DFT results

r2SCAN+D4 predicts that KAlSi (potassium aluminum silicide) (P-6m2) has a volume of 28.1 Å³/atom.
PET-OMat-S (machine-learned potential) predicts that intermetallic CaY₃ (P-6m2) has a volume of 34.5 Å³/atom.
TASK gives Lu2In2GaN5 (R-3m) an electron effective mass of 0.18 m_e.
HSE06 hybrid DFT gives Nb₂AsP (Pmc2₁) a volume of 16.9 Å³/atom.
r2SCAN meta-GGA gives Ba₂SiS₄ (P2₁/m) a lattice constant a of 6.679 Å, a lattice constant b of 6.777 Å, a lattice constant c of 8.933 Å, a density of 3.740 g/cm³, a mean distance to the nearest neighbour of 2.417 Å and a β of the conventional cell of 108.8 °. When Ba2SiS4 (orthorhombic, Pnma) is measured, the density is 3.93 g/cm³ (X-ray density).
DFT-LDA gives Ca₂SnGeS₄ (P2/m) a volume of 21.8 Å³/atom.
DFT (PBEsol) gives LaNiAs (lanthanum nickel arsenide) (I4₁md) a bulk modulus of 108 GPa.
r2SCAN meta-GGA gives Rb₃HCl₂ (P-3m1) an electron effective mass of 0.48 m_e.
PBEsol+D3(BJ) gives MgZn₂F₆ (magnesium zinc fluoride) (P-31m) a calculated band gap of 4.38 eV.
r2SCAN meta-GGA gives Mg3Zn2O5 (I4/mmm) (at 12 GPa) a mean lattice thermal conductivity at 300 K of 24.20 W/(m K), a lattice thermal conductivity across the c axis at 300 K of 27.29 W/(m K) and a mean lattice thermal conductivity at 300 K with a single isotope of each element of 25.20 W/(m K).
DFT (PBEsol) predicts that Cd₂PCl₂ (C2/m) has a formation energy of -0.69 eV/atom.
r2SCAN meta-GGA gives intermetallic VNbMo₆ (P4/mmm) a density of 9.588 g/cm³, a mean distance to the nearest neighbour of 2.717 Å, a lattice constant a of 4.448 Å, a lattice constant c of 6.299 Å and a mean distance from the V site to its 8 nearest neighbours of 2.708 Å.
r2SCAN meta-GGA gives NbWSbP (Imm2) a resistivity at 300 K of 26.1 μΩ cm.
DFT (PBEsol) gives Cd₂Hg₂Se₂STe (Pm) a formation energy of -0.35 eV/atom.
HSE06 hybrid DFT gives Ir₄P₄TeSe₃ (R3) a formation energy of -0.78 eV/atom.
DFT (PBEsol) gives intermetallic Sr₂RuGa (R3m) a volume of 31.7 Å³/atom.
PET-OMAD-S (machine-learned potential) predicts that Y₃SnC (yttrium tin carbide) (Pm-3m) has a volume of 22.6 Å³/atom.
HSE06 hybrid DFT gives Ca₂PdPtH₈ (calcium palladium platinum hydride) (C2/m) (remark: doubtful: it includes the strain energy of another functional's geometry) an energy of mixing from CaPtH4 and CaPdH4 in the Immm structure of 0.138 meV/atom.
MS1 predicts that Ta3VRh4 (I4/mmm) has a density of states within about 0.2 eV of the Fermi level of 0.830 states/eV per atom.
HSE06 hybrid DFT gives Cd₃HgSeS₂Te (Cm) a volume of 28.7 Å³/atom.
DFT (PBEsol) gives beta-Ge₃N₄ (under biaxial strain of -2% in the (10-10) plane) a volume of 12.1 Å³/atom.
vdW-DF2 gives K2TeCl4 (I4/mmm) a formation energy of -1.56 eV/atom.
BEEF-vdW gives K₂MgCdAs₂ (potassium magnesium cadmium arsenide) (P-4m2) an electron effective mass of 0.09 m_e.
DFT (PBEsol) predicts that Al₂B₃As₃Sb₂ (Imm2) (P = 16 GPa) has a density of states within about 0.2 eV of the Fermi level of 0.230 states/eV per atom.